Calculated properties

Q: What does B2GP-PLYP-D3(BJ)//ωB97X-D3(BJ) give for the reaction CF2BrI(g) + e⁻ → CF2Br⁻(g) + I(g) (remark: not checked against measurements)?
A: The thermochemical threshold energy at 0 K is -0.19 eV.

Task: estimate the PBEsol (partly with r2SCAN force constants) + T-matrix and Boltzmann transport result for a substitutional Mn impurity at the Si site (Mn_Si) in 4H-silicon carbide (4H, site Si_k, q = +1, 2S = 2, n_def = 1 × 10²⁰ cm⁻³, no phonon-carrier scattering) (remark: the same calculation in r2SCAN missed its lab check on dopants that give free carriers; the defect's scattering is probably a little low; leaves out scattering by the defect's spin or reorientation; from a small supercell, whose images affect the defect strongly).
Answer: mean phonon-defect scattering rate (2 THz) 0.20 ns⁻¹, mean phonon-defect scattering rate (3 THz) 1.2 ns⁻¹, mean phonon-defect scattering rate (4 THz) 5.1 ns⁻¹, mean phonon-defect scattering rate (6 THz) 170 ns⁻¹, mean phonon-defect scattering rate (8 THz) 98 ns⁻¹ and mean phonon-defect scattering rate (12 THz) 75 ns⁻¹

Q: What does a collision-limit estimate on r2SCAN-D4//PBE0-D3(BJ) give for the gas-phase reaction Pb(NMe2)2 → Pb(NMe2) + NMe2 (remark: not checked against measurements)?
A: The log10 of an upper bound on the high-pressure rate constant in s⁻¹ (200 °C) is 0.0, the log10 of an upper bound on the high-pressure rate constant in s⁻¹ (300 °C) is 3.3 and the log10 of an upper bound on the high-pressure rate constant in s⁻¹ (400 °C) is 5.7.

Q: What does DFT-r2SCAN give for wurtzite AlN alloyed with In at 33.3% of the cation sites ((0001) film, εxx = εyy = -1%, single SQS cell (Al32In16N48), single ferroelectric domain) (remark: not checked against measurements)?
A: The elastic constant C11 is 340 GPa, the elastic constant C12 is 139 GPa, the elastic constant C13 is 105 GPa, the elastic constant C33 is 354 GPa and the elastic constant C44 is 87 GPa.

Q: What does PBE0-D3(BJ)//ωB97X-D3(BJ) give for the gas-phase dissociative ionization e⁻ + SiPh(OMe) → SiPh⁺ + OCH3 + 2 e⁻ (remark: not checked against measurements)?
A: The thermochemical threshold energy at 0 K is 11.04 eV.

Q: What does optB88-vdW//rev-vdW-DF2 give for Mo4O11 (P2_1/c, #14) (remark: not checked against measurements; has imaginary modes; its phonons are doubtful)?
A: The harmonic enthalpy of formation at 298 K (from solid Mo and O2 gas at 1 bar) is -2.164 eV/atom.

Task: estimate the DFT-PBEsol result for SrZrO3 perovskite ((111) film, +2% epitaxial strain, P21/c structure) (remark: not checked against measurements).
Answer: strain energy relative to the stress-free cell 42.0 meV per formula unit and mean in-plane stress (positive if tensile) 5.1 GPa

Task: estimate the DFT-r2SCAN result for the 10 O atoms (those within 4 Å of the defect) at an O vacancy (charge +2; the missing O was bonded to 3 In and 1 Zn; nearest metals In at 2.1 Å, Zn at 2.1 Å, In at 2.3 Å, In at 2.7 Å and In at 3.3 Å) in amorphous In-Ga-Zn oxide (In:Ga:Zn = 2:1:2) (remark: not checked against measurements; a learned potential made the glass; without the cell's charged background, about 0.2 eV higher per unit of positive charge).
Answer: mean initial-state O 1s binding-energy shift (relative to the same atoms without the defect) 0.20 eV

Q: What does HSE06 on r2SCAN geometries give for an O atom (neighbours In at 2.05 Å (which has 5 O), In at 2.06 Å (4 O), In at 2.17 Å (5 O); 3.0 Å from the defect) at an O vacancy (charge +2; the missing O was bonded to 2 In, 1 Ga and 1 Zn; nearest metals In at 2.4 Å, In at 2.5 Å, Zn at 2.5 Å, Ga at 2.9 Å and Ga at 3.4 Å) in a-InGaZnO4 (cooling rate 3 K/ps) (remark: such values missed their lab check; a learned potential made the glass)?
A: The quadrupole coupling C_Q of ¹⁷O is 6.80 MHz and the field-gradient asymmetry η is 0.33.

Q: What does DD-r2SCAN give for Mn on La's site in hexagonal La2O3 (P-3m1) (net spin 2 μB at charge +2 and 3 μB at charge +1) (remark: one charge is never the lowest (negative U))?
A: The transition level above valence band (+2/+1) is 1.73 eV and the transition level below conduction band (+2/+1) is 4.31 eV.

Q: What does transition-state theory on r2SCAN+rVV10 give for dichlorobis(cyclopentadienyl)hafnium adsorbed on a full inhibitor layer of acetic acid (bound by AcOH → C2H3O2* + ½ H2; 6.7 per nm²) on clean Cu(111) surface (in-plane cell area 1.48 nm², pressure of the gas 10 Pa) (remark: not checked against measurements; with estimated vibrations)?
A: The log10 of the equilibrium fractional coverage by the intact molecule, ignoring reactions (250 °C) is -10.6.

Q: What does PBE0-D3(BJ)/SMD//B3LYP-D4 give for aqueous-phase silicon–oxygen bond scission by HF2⁻ in silicon oxynitride modeled as the Si(NH2)(OH)2-OSiH3 cluster (3 additional explicit water molecules, 1 M etchant, associative mechanism) (remark: this method missed its lab check)?
A: The Gibbs energy of the product complex relative to the separated reactants (25 °C) is -12.8 kJ/mol.

Task: estimate the transition-state theory on HSE06-D3(BJ)//r2SCAN+rVV10 result for the reaction OH* + HexSH → C6H13S* + H2O (HexSH = hexanethiol) on methylated a-SiO2 (SiOCH model) with 2.8 Si-CH3 and 1.4 OH per nm² (in-plane cell area 1.45 nm², pressure of the gas 10 Pa) (remark: not checked against measurements; one patch of a glass that a learned potential made; the slab may have a lower form).
Answer: Arrhenius activation energy of desorption of the gaseous product (250 °C) 0.24 eV and log10 of the rate constant of desorption of the gaseous product in s⁻¹ (250 °C) 12.1

Q: What does PBE0-D3(BJ)//ωB97X-D3(BJ) give for the gas-phase ion-pair formation e⁻ + CrO2Br → CrOBr⁺ + O⁻ + e⁻ (remark: not checked against measurements; the double hybrid and the other functionals disagree; a ground state's spin is unsure)?
A: The thermochemical threshold energy at 0 K is 12.00 eV.

Task: estimate the PBE0-D3(BJ)//ωB97X-D3(BJ) result for the GeH(NH3) + H⁻ channel of DEA to gaseous GeH2(NH3) (remark: not checked against measurements).
Answer: thermochemical threshold energy at 0 K 2.31 eV

Task: estimate the PBEsol on rescaled r2SCAN geometries (VASP) result for substitutional Ge on the Al sublattice at an anti-phase boundary on (111) in scandium trialuminide (Al3Sc) (Pm-3m, #221) (shift vector (1/2)[1-10], taking its bulk site as zero) (remark: not checked against measurements).
Answer: site energy (1.1 Å from the fault's middle, beside 8 Al and 4 Sc) -0.182 eV and site energy (1.1 Å from the fault's middle, beside 9 Al and 3 Sc) -0.078 eV

Task: estimate the a collision-limit estimate on r2SCAN-D4//PBE0-D3(BJ) result for the gas-phase reaction Ti(NMe2)3(dmae) → Ti(NMe2)3 + dmae (dmae: 2-dimethylaminoethoxo) (remark: not checked against measurements).
Answer: log10 of an upper bound on the high-pressure rate constant in s⁻¹ (200 °C) -24.7, log10 of an upper bound on the high-pressure rate constant in s⁻¹ (300 °C) -16.6 and log10 of an upper bound on the high-pressure rate constant in s⁻¹ (400 °C) -11.0

Q: What does r2SCAN+rVV10 give for the reaction Si-CH3 + H2 → Si-H + CH4 of one molecule with one Si-CH3 bond in organosilicate glass (SiCOH) with two methyl groups to three Si (modelled as Si27C18O45H54) (at one 1.84 Å bond picked for a low transition state, with the attacked Si bonded to 3 O and 1 C, and the leaving C to 3 H and 1 Si at angles of 110°, 111° and 112° to the bond) (remark: this method missed its lab check on reaction energies; the glass is a bond-switching model)?
A: The free energy of reaction (each gas at 1 bar, with the by-product removed to the gas, 25 °C) is 0.12 eV, the free energy of reaction (each gas at 1 bar, with the by-product removed to the gas, 400 °C) is 0.08 eV and the free energy of reaction (each gas at 1 bar, with the by-product removed to the gas, 900 °C) is 0.08 eV.

Task: estimate the transition-state theory on r2SCAN+rVV10 result for the reaction O-H* + AlMe3 → O-AlMe2* + CH4 (AlMe3 = trimethylaluminium) at a full inhibitor layer of acetic acid (bound by AcOH + OH* → C2H3O2* + H2O; 5.4 per nm²) on a-Al2O3 (7.2 OH/nm²) (in-plane cell area 1.11 nm², pressure of the gas 10 Pa) (remark: not checked against measurements; from a constrained structure, not a true saddle; one patch of a glass that a learned potential made; the reference layer relaxed to a lower form; the slab has a lower form; with estimated vibrations).
Answer: Arrhenius activation energy of the reaction from the adsorbed state (250 °C) 1.30 eV, log10 of the prefactor of the reaction from the adsorbed state in s⁻¹ (250 °C) 13.1, log10 of the rate constant of the reaction from the adsorbed state in s⁻¹ (250 °C) 0.6, log10 of the reverse rate constant in s⁻¹ (250 °C) 7.8 and log10 of the reaction probability per collision (250 °C) -5.8

Q: What does r2SCAN-D4//ωB97X-D3(BJ) give for the gas-phase dissociative electron attachment e⁻ + GaMe2(dmae) → GaMe2 + dmae⁻ (dmae: 2-dimethylaminoethoxo) (remark: not checked against measurements)?
A: The thermochemical threshold energy at 0 K is 2.83 eV.

Task: estimate the ωB97M-V//ωB97X-D3(BJ) result for the gas-phase dissociation HfPhCl3 → HfPhCl2 + Cl (remark: not checked against measurements).
Answer: bond dissociation energy at 0 K 5.39 eV

Task: estimate the r2SCAN+rVV10//rev-vdW-DF2 result for adsorbed CHC on the (10-15) surface of ruthenium (1.35 nm² surface supercell).
Answer: mean formation energy per adsorbate (8.9 per nm², against CH4(g) and H2(g)) 2.39 eV

Task: estimate the r2SCAN+rVV10 result for wurtzite AlN with Ca on 6.25% of the cation sites and compensating vacancies on 2.08% of the N sites (0 GPa, Al45Ca3N47 quasirandom supercell, single configuration, one polar domain).
Answer: clamped-ion piezoelectric constant e33 -0.36 C/m², internal-strain part of the piezoelectric constant e33 2.71 C/m² and clamped-ion elastic constant C33 431 GPa

Q: What does r2SCAN+rVV10 give for the reaction P-O + HF → P-F + H-O of one molecule with one P-O bond in phosphosilicate glass (PSG) with P:Si = 1:8 (Si32P4O74 model) (single representative site, bond length 1.55 Å, bond angle 147° at the leaving O, nearest neighbors 4 O for the attacked P and 1 P and 1 Si for the leaving O) (remark: this method missed its lab check on reaction energies; the glass is a bond-switching model)?
A: The reaction energy (from the free gas and the empty glass, negative if favourable) is -0.15 eV.